{"compound": "N on O's site in amorphous InGaZnO4 (cooled at 270 K/ps)", "system": "at an O site originally bonded to Ga at 1.84 Å, Zn at 1.98 Å, Zn at 2.15 Å, In at 2.20 Å", "method": "DFT-r2SCAN", "remark": "a learned potential made the glass; not checked against measurements, and a related check on crystals missed; one site in one model", "energy of reaction of ½N2 with the oxygen vacancy of charge 0 to give a filled site of charge -1 (Fermi level at the bottom of the conduction band, negative if energetically favourable) [eV]": -0.07, "energy of reaction of ½N2 with the oxygen vacancy of charge +2 to give a filled site of charge -1 (Fermi level at the bottom of the conduction band, negative if energetically favourable) [eV]": -0.30}